Computed values

Substitutional Mg on the Sc site (MgSc) in Sc2SeS2 (Immm) was studied in derived from HSE06, and from the study of a defect (r2SCAN, against HSE06's band edges, with one trapped carrier's self-interaction removed), where its energy separation between the dopant's acceptor level and the closer band edge equals 0.23 eV.
Within derived from HSE06, and from the study of a defect (r2SCAN+rVV10, against HSE06's band edges, with one trapped carrier's self-interaction removed), substitutional As on the Se site (AsSe) in SnGe3(SeO3)8 (R-3) is found to have an energy separation between the dopant's acceptor level and the closer band edge of 2.52 eV.
Substitutional Sb on the Te site (SbTe) in Rb3TlCu2Nb2O2Te6 (P21) was studied in derived from HSE06, and from the study of a defect (r2SCAN, against HSE06's band edges, with one trapped carrier's self-interaction removed), where its energy separation between the dopant's acceptor level and the closer band edge equals 0.77 eV.
Ga on Ge's site in NaSr2Y2Ge2O8(AsO4) (I41/acd) was studied in derived from HSE06, and from the study of a defect (r2SCAN, against HSE06's band edges, with one trapped carrier's self-interaction removed), where its energy separation between the dopant's acceptor level and the closer band edge equals 1.72 eV.
Within derived from HSE06, and from the study of a defect (r2SCAN+rVV10, against HSE06's band edges, with one trapped carrier's self-interaction removed), substitutional K on the Ba site (KBa) in barium lanthanum sulfide (Ba9La2S12) (C2/m) is found to have an energy separation between the dopant's acceptor level and the closer band edge of 0.73 eV.
Substitutional Be on the Al site (BeAl) in potassium barium aluminum telluride (KBaAlTe3) (Pnma) was studied in derived from HSE06, and from the study of a defect (r2SCAN+rVV10, against HSE06's band edges, with one trapped carrier's self-interaction removed), where its energy separation between the dopant's acceptor level and the closer band edge equals 0.63 eV.
Substitutional Na on the Sr site (NaSr) in Sr10PbBi4HfO24 (P-1) was studied in derived from HSE06, and from the study of a defect (r2SCAN, against HSE06's band edges), where its energy separation between the dopant's acceptor level and the closer band edge equals 1.04 eV.
Within derived from HSE06, and from the study of a defect (r2SCAN, against HSE06's band edges, with one trapped carrier's self-interaction removed), substitutional Ge on the As site (GeAs) in KTlAl2As4S10 (P1) is found to have an energy separation between the dopant's acceptor level and the closer band edge of 1.15 eV.